compound; theory; remark; length of the first reactant's nickel–carbon bond undergoing reaction [angstrom]; Mayer bond order (MBO) of the reactive Ni–C bond in the first reactant; Hirshfeld charge q_Ni in reactant 1 [e]
the gas-phase protolysis NiCp(NO) + HCOOH → Ni(HCOO)(NO) + CpH; ωB97X-D3(BJ); spin-contaminated; 2.14; 1.74; 0.17